Computed values

orthorhombic Sn2SiGeO8 (Cmmm), at 4 GPa
functional: HSE06@PBE
calculated band gap: 3.53 eV

GeBiSbS4, sheet
functional: r2SCAN meta-GGA
remark: doubtful
electron affinity (EA): 6.03 eV

CdZn2Te3 (C2221), +1.5% biaxial strain in the (100) plane
functional: r2SCAN meta-GGA
calculated smallest valence-to-conduction band gap at the same k-point: 1.403 eV

L10 FePt (P4/mmm), -1% biaxial strain in the (001) plane
functional: DFT-LDA
lowest zone-center optical phonon frequency (negative if imaginary): 169.6 cm⁻¹

trigonal NbTaVC3 (P3m1)
functional: SevenNet-l3i5 (machine-learned potential)
Hill-averaged shear modulus G_H: 156.5 GPa
Hill Young's modulus E_H: 402.1 GPa
elastic modulus C11: 519.9 GPa
elastic modulus C12: 203.2 GPa
elastic modulus C13: 225.4 GPa
elastic modulus C33: 453.0 GPa

tetragonal Zn4GeSi3N8 (P-4), +1.6% biaxial strain in the (110) plane
functional: mBJ
calculated band gap: 3.71 eV

rhombohedral PdCo3GeSi3 (R3), -3.6% uniaxial strain along [0001]
functional: DFT (PBE)
N(E) within ~0.2 eV of E_F: 0.428 states/eV per atom
E_strain: 11.58 meV atom⁻¹
applied uniaxial stress (σ > 0 for tension): -8.611 GPa

ZrS2 (P42/nmc)
functional: DFT (PBEsol)
atomic volume: 20.0 Å³/atom